Computed values

- aluminium nitride (AlN), nearest-neighbor C<sub>N</sub>–Ca<sub>Al</sub> pair, charge -1, spin 1/2, about C3v symmetry, nucleus: N with 3 Al at 1.82 to 1.84 Å and 1 Ca at 2.19 Å, 3.59 Å from the atom with the most spin, mean of 3 alike: HSE06 principal ¹⁴N hyperfine value (smallest in size) 0.13 MHz, principal ¹⁴N hyperfine value (middle in size) 0.15 MHz, principal ¹⁴N hyperfine value (largest in size) 1.06 MHz, core-polarization part of the isotropic ¹⁴N hyperfine coupling -0.18 MHz
- alpha-cristobalite SiO<sub>2</sub> (101) surface carrying 4.9 × 10¹⁴ single silanols/cm², band of the Sn-O stretch of OH bonded to Sn (the lower in wavenumber of 2 such; one mode per cell) at the reacting site before the step Sn-O-H* + HfCl4 → Sn-O-HfCl3* + HCl (earlier: SnCl4 binds at O-H and loses Cl as HCl, then H2O replaces the grafted group's Cl with OH, releasing HCl (three times)), simulation cell of 1.6 nm²: PBEsol (remark: not checked against measurements; rough, from few k-points) infrared intensity (per cell, summed over both in-plane directions) 12 km/mol
- ionizing electron–V(NCO)<sub>4</sub> collision producing V(NCO)<sub>3</sub> + NCO⁺ + 2e in the gas phase: B2GP-PLYP-D3(BJ)//ωB97X-D3(BJ) (remark: not checked against measurements; a structure keeps a stray imaginary mode) thermochemical threshold energy at 0 K 15.29 eV
- single Zn atom adsorbed on the pristine β-Si<sub>3</sub>N<sub>4</sub>(0001) surface: rev-vdW-DF2 (remark: the same calculation in r2SCAN+rVV10 missed its lab check on barriers; the adatom is metastable, as it's lower once it enters or rearranges the surface; it may sink or react before it hops; it lies within the top layers, so is no ordinary adatom; the surface is metastable, as it has a lower form) hopping diffusion barrier in the easiest direction 1.212 eV
- a-InGaO (In:Ga = 1:5), O atom (bonded to 3 Ga at 1.88 to 1.90 Å) (the higher in coupling of 2 such), defect-free, melt-quenched sample 7: HSE06 on r2SCAN geometries (remark: such values missed their lab check; a learned potential made the glass) quadrupole coupling C_Q of ¹⁷O 6.71 MHz
- bare diamond(100), with symmetric dimers (2×1), surface C atom (bonded to H and 3 C; 0.1 Å above the adsorbate-free surface's top heavy atom) beside reacted SiH4 (split into SiH3 (on C) and H (on C)), coverage 0.99 per nm²: r2SCAN on r2SCAN+rVV10 geometries (remark: other products may be lower) Bader charge of C (ground state) 0.02 e, Bader charge of C (with the core hole, counting its charge) -0.95 e
- corundum (aluminium oxide), nearest-neighbor C<sub>O</sub>–Zr<sub>Al</sub> pair, charge 0, spin 1/2, about C1 symmetry, nucleus: O with 4 Al at 1.85 to 2.01 Å, 2.66 Å from the atom with the most spin: HSE06 isotropic ¹⁷O hyperfine coupling a -14.8 MHz, axial ¹⁷O hyperfine coupling b (A∥ = a + 2b) -5.58 MHz, quadrupole coupling eQVzz/h of ¹⁷O 2.75 MHz, field-gradient asymmetry η 0.44, net spin on the atom (in its Voronoi cell) 0.033 electrons, net s spin on the atom (in its PAW sphere) 0.002 electrons
- 3C-SiC (F-43m), Mg on C's site, neutral, Mg relaxed off the site, like an interstitial beside a vacancy, 1e20 defects/cm³: PBEsol (partly with r2SCAN force constants) + T-matrix and Boltzmann transport (remark: the same calculation in r2SCAN missed its lab check; may not be converged in the phonon mesh; from a small supercell, whose images affect the defect strongly) lattice thermal conductivity at 300 K (with only the defect's mass change) 431 W/(m K), lattice thermal conductivity at 300 K (with only the defect's force-constant change) 150 W/(m K)
- sublimation 1/2 Sr2(C9H19N4)4(s) → SrC18H38N8(g) (C9H19N4 has SMILES CC(=CC(C)=NN(C)C)[N-]N(C)C), P21/c phase, molecular solid, 2 formula units in each primitive cell: PBE0-D4//rev-vdW-DF2 (remark: the same calculation in rev-vdW-DF2 missed its lab check on differences between like compounds) static sublimation energy (no vibrations) 141.7 kJ/mol, sublimation enthalpy at 298 K (estimated as the static energy minus 2RT) 136.8 kJ/mol
- amorphous In-Ga-Zn oxide (In:Ga:Zn = 2:1:3), Zn atom (neighbours O at 1.98, 2.16, 2.17, 2.25 and 2.37 Å; H at 1.74 Å; nearest metal Zn at 2.48 Å; 1.74 Å from the defect) at an O vacancy holding one H (charge +1; as H on metal; the missing O was bonded to 1 In, 1 Ga and 2 Zn; nearest metals Zn at 1.8 Å, Zn at 1.9 Å, In at 2.2 Å, Ga at 2.3 Å and Zn at 3.4 Å): r2SCAN ΔSCF (remark: not checked against measurements; a learned potential made the glass; without the cell's charged background, about 0.2 eV higher per unit of positive charge) core-level Zn 2p binding-energy shift (relative to its element's mean in the defect-free film) 0.14 eV
- amorphous Ga<sub>2</sub>O<sub>3</sub> network, reaction Ga-O + H2 → Ga-H + H-O of one molecule with one Ga-O bond, attack at the Ga of one GaO5 unit, 1.92 Å bond taken as typical, leaving O shared by 3 Ga at 113° and 115° to this bond: PBE0-D3(BJ) on r2SCAN+rVV10 geometries (remark: barely checked against measurements; a learned potential made the glass; probably about 0.2 eV too low, to judge by coupled cluster on molecules; the search is unsure in glasses with a metal; reducing the cations instead may be far more favourable; a higher saddle may lie on the way) transition-state energy (relative to the free gas and the empty glass) 2.15 eV, activation barrier (from the molecule's lowest state beside the bond) 1.55 eV
- Ca/Ta co-doped orthorhombic Pbcn HfO<sub>2</sub> with 6.25% Ca and 12.5% Ta on the cation sites, zero pressure, one Hf<sub>26</sub>Ta<sub>4</sub>Ca<sub>2</sub>O<sub>64</sub> SQS: r2SCAN+rVV10 (remark: not checked against measurements) energy relative to the polar Pca21 phase 47.2 meV per formula unit
- product complex of the gas-phase protolysis Ta((CH3)3CN)(N(CH3)2)3 + HCOOH → Ta((CH3)3CN)(N(CH3)2)2(HCOO) + HN(CH3)2, singlet state: ωB97X-D3(BJ) entropy at 298 K and 1 bar relative to the separated reactants -189.0 J/(mol K), total Hirshfeld charge on the first reactant's atoms 0.13 e
- CH4 adsorbed on Ru(10-15) precovered with 7.4 CH3 per nm², 1.35 nm² cell: rev-vdW-DF2 C-H bond length within the adsorbate 1.10 Å
- rutile SnO2 (P42/mnm), Pd on Sn's site, charge +1, spin 1/2, about C2v symmetry, nucleus: Sn with 6 O at 2.02 to 2.27 Å, 2.27 Å from the atom with the most spin, mean of 2 alike: PBEsol on HSE06 geometries (remark: the isotropic part lacks core polarization) isotropic ¹¹⁹Sn hyperfine coupling a 67.7 MHz, axial ¹¹⁹Sn hyperfine coupling b (A∥ = a + 2b) 2.19 MHz
- HfAl<sub>3</sub> (I4/mmm), freestanding 0.23 nm thick membrane with (112) surface orientation, made, D0₂₂ (tI8) phase, 1 atomic layer, temperature 300 K, current flowing along [11-1]: r²SCAN (remark: not checked against measurements; the relaxation wasn't fully converged; magnetic here, unlike the bulk, perhaps spuriously; functionals differ widely on its moments) ballistic conductance per width 2.78 G₀/nm, ballistic conductance per cross-sectional area 0.918 ×10¹⁵ S/m², ratio to the bulk's ballistic conductance per area 1.89, ratio to the bulk's conductivity (at the same constant relaxation time) 1.55, share of the ballistic conductance in the majority spin channel 48 %
- atomic Cl adsorbed on Al/Rh-terminated RhAl(110) precovered with 4.9 I per nm², 1.01 nm² cell: optB88-vdW//rev-vdW-DF2 (remark: the same calculation in rev-vdW-DF2 missed its lab check on clean surfaces) adsorption energy (negative if bound) -3.01 eV, change in adsorption energy from the clean surface (positive if weaker) 0.49 eV
- (2×1)-reconstructed Si(100) surface with each dimer atom capped by one F, C atom (in C9H17N2Zr; bonded to 3 H and N; one of 4 alike) of reacted ZrCp(NMe2)3 (split into C9H17FN2Zr (with F from the slab, on F) and C2H6N (on Si)), 0.85 nm⁻² coverage: HSE06 ΔSCF on r2SCAN+rVV10 geometries (remark: its lab check passed, but had no case like this; other products may be lower) core-level C 1s binding energy (from the vacuum level of the adsorbate-free surface, calibrated to one measured line) 291.20 eV
- H substituting for one Ir atom in the first layer of the Ir(100) surface, vacancy formation included, H at the side of the vacancy: rev-vdW-DF2 (remark: the real surface reconstructs, unlike this one; metastable, as the impurity lies lower away from the site) height of H above the clean surface's top atoms -0.51 Å, displacement of H from the lattice site 1.14 Å, distance from H to the nearest Ir 1.89 Å, Bader charge of H -0.06 e, largest displacement of a host atom 0.11 Å
- [RhCl(PF₃)₂]2/purge/SiH₃N(CH₃)₂/purge sequence for thermal RhSi ALD on MnP-structured RhSi(011) with Si termination (cell axes b < a < c), doses: 10 Pa for 2 s then 100 Pa for 10 s, with 5 s purges: a mean-field microkinetic model on optB88-vdW//rev-vdW-DF2 (worse than guessing on published processes) (remark: this model missed its lab check; growth from the precursor alone may be false; some by-products' volatility is assumed; saturation is unsure, as dense layers rebuild the surface; self-limited growth, with solid C favoured; not yet steady) net Rh growth per cycle (300 °C) 3.1 atoms/nm², net Si growth per cycle (300 °C) 4.2 atoms/nm²
- hexagonal boron nitride, nearest-neighbor Mg<sub>B</sub>–O<sub>N</sub> pair, at the measured lattice, charge -1, spin 1/2, about Cs symmetry, nucleus: Mg with 3 N at 1.92 to 2.29 Å and 1 O at 2.01 Å, part of the defect, 2.39 Å from the atom with the most spin: DD-PBE0 on HSE06 geometries (remark: the isotropic part lacks core polarization) isotropic ²⁵Mg hyperfine coupling a -50.2 MHz, axial ²⁵Mg hyperfine coupling b (A∥ = a + 2b) -4.00 MHz
- gaseous iodine pentafluoride (IF5), F atom (bonded to I; F-I 1.89 Å; one of 4 alike), gas phase, single molecule: all-electron r2SCAN ΔSCF on r2SCAN+rVV10 geometries core-level F 1s binding-energy shift (relative to F bonded to H in gaseous HF) -1.46 eV
- bare Ti(0001), reaction ZnEt2 → ZnEt* + Et* (dissociative adsorption), 1.19 nm² cell: r2SCAN+rVV10 (remark: this method missed its lab check on barriers; may bind too weakly, as it quenches the slab's magnetism in r2SCAN+rVV10; r2SCAN+rVV10's magnetism here may be an artefact) activation barrier (from the adsorbed state) 0.55 eV
- single Br atom with free-standing graphene containing a 21.8° tilt boundary of 5- and 7-membered rings: RPBE-D3(0) on r2SCAN+rVV10 geometries (remark: r2SCAN+rVV10 missed the one such barrier measured; bonds of the sheet break open; a lower site may be missing; the atom probably desorbs more easily than it passes; partly strain, at r2SCAN+rVV10's lattice constant) barrier to pass through the sheet from where it lands 9.85 eV
- monoclinic zirconium oxide (P2<sub>1</sub>/c), Tc<sub>Zr</sub> center, μ<sub>tot</sub>(q = -2) = 1 μB, μ<sub>tot</sub>(q = -3) = 2 μB: r²SCAN (remark: the spin is unsure; a lower electronic state was found; one charge is never the lowest (negative U); one vibration describes it poorly; one charge would lose its carrier to a band; the host also self-traps holes; such values missed their lab check) emission width at 0 K (hole capture at charge -3) 0.42 eV
- amorphous In-Zn oxide (In:Zn = 2:1), O atom (bonded to 4 In; 3.91 Å from the defect) at interstitial H (charge +1; as a hydroxyl; nearest metals In at 2.6 Å, In at 2.7 Å, In at 2.8 Å, In at 2.9 Å and In at 3.0 Å): r²SCAN (remark: not checked against measurements; a learned potential made the glass; without the cell's charged background, about 0.2 eV higher per unit of positive charge; with the core hole its sign may differ) initial-state O 1s binding-energy shift (relative to its element's mean in the defect-free film) 0.39 eV, initial-state O 1s binding-energy shift (relative to the same atom without the defect) -0.06 eV
- dissociation of adsorbed CH<sub>3</sub>CH<sub>2</sub>I to adsorbed CH<sub>2</sub>CH<sub>2</sub>I and H on Rh(111) with 1.9 preadsorbed acetylacetonate ligands per nm², 1.57 nm² cell, acac: acetylacetonate: RPBE//rev-vdW-DF2 (remark: any barrier to entering the layer is left out) energy of the transition state relative to the gas-phase reactant 1.44 eV
- hydroxylated hexagonal La<sub>2</sub>O<sub>3</sub>(0001) with 10.0 × 10¹⁴ OH per cm², band of the O-H stretch of hydrogen-bonded OH bonded to two La (one mode per cell) at the reacting site before the step O-H* + HfCl4 → O-HfCl3* + HCl, simulation cell of 1.2 nm²: rev-vdW-DF2 (remark: such values missed their lab check in r2SCAN+rVV10; one of several forms of this termination) harmonic wavenumber 3532 cm-1
- InAlP2 (P-4m2) with C on 6.25% of the Al sites (6.8×10²⁰ cm⁻³), ordered alloy, periodic array of neutral dopants, at the undoped r2SCAN lattice, site symmetry m, no spin-orbit coupling: r²SCAN (remark: not checked against measurements; another form is close in energy, and other methods may prefer it) shift on doping of the lowest level into which the valence band edge splits (majority spin) 0.008 eV, spectral weight of the lowest level into which the valence band edge splits (majority spin) 47 %, shift on doping of the second-lowest level into which the valence band edge splits (majority spin) 0.081 eV, spectral weight of the second-lowest level into which the valence band edge splits (majority spin) 30 %, shift on doping of the third-lowest level into which the valence band edge splits (majority spin) 0.478 eV, spectral weight of the third-lowest level into which the valence band edge splits (majority spin) 10 %
- polar orthorhombic ZrO<sub>2</sub> (space group 29) with cation-site Zn at 3.12% and compensating O vacancies on 1.56% of the O sublattice, uniform cation-plane-crossing switching path through Pbcm (oxygen crosses), (111) film, ε<sub>biax</sub> = +2%, one quasirandom Zr<sub>31</sub>ZnO<sub>63</sub> cell: r2SCAN+rVV10 (remark: this method missed its lab check; real films switch at far lower fields) intrinsic coercive field from the path's steepest slope (forward) 14.5 MV/cm, intrinsic coercive field from the path's steepest slope (backward) 13.6 MV/cm
- bare Si0.5Ge0.5(100), with buckled dimers (p(2×2)), C atom (bonded to H and 2 C; C-C 1.38 to 1.43 Å) of intact adsorbed Ru(EtCp)2, coverage 0.82 per nm²: r2SCAN+rVV10 (remark: one random arrangement of the alloy; partly dissociated, with a bond stretched by over 18%) bond length C-H 1.08 Å, height above the adsorbate-free surface's top heavy atom 2.6 Å
- bilayer of PtSSe (S-Pt-Se from the bottom) on PtSSe (Se-Pt-S from the bottom) sliding from AcB CbA to AcB AcB stacking, stacking order: bottom → top, anions: uppercase: r2SCAN+rVV10 (remark: not checked against measurements) lattice constant (fixed at the lone layer's) 3.607 Å, magnitude of the electrostatic potential step across a lone PtSSe layer on this lattice 0.737 V, interlayer binding energy (in AcB AcB stacking) 22.41 meV/Å², sliding barrier (out of AcB AcB stacking) 53.57 meV per unit cell, sliding barrier per area (out of AcB AcB stacking) 4.756 meV/Å², sliding barrier (out of AcB CbA stacking) 9.88 meV per unit cell